compound	symmetry	functional	result
Ag2CrBr6	P-1	r2SCAN+U+rVV10	field gradient Vzz (Ag) -2.70 ×10²¹ V/m²; field gradient's asymmetry (Ag) 0.48; field gradient Vzz (Cr) 1.42 ×10²¹ V/m²; field gradient's asymmetry (Cr) 0.12; quadrupole coupling size (Cr) 5.15 MHz; highest NQR line (Cr) 2.58 MHz
sodium manganese uranium nitride (Na2MnUN4)	P2/m	r²SCAN	net magnetic moment 0.00 μB/atom
CaTiSb(PO4)3	R3c	r²SCAN	electrons per atom (filled shells, P 3p) 1.0; band centre from the valence band top (filled shells, P 3p) -5.52 eV; electrons per atom (filled shells, O 2p) 5.0; band centre from the valence band top (filled shells, O 2p) -3.32 eV
vanadium chromium phosphide (VCrP4)	Cm	r²SCAN	plasma frequency 0.86 eV; rms Fermi velocity 1.57 ×10⁵ m/s; resistivity times mean free path 135 ×10⁻¹⁶ Ω m²; lowest plasma frequency 0.63 eV; highest plasma frequency 1.17 eV; resistivity times mean free path along best axis 93.8 ×10⁻¹⁶ Ω m²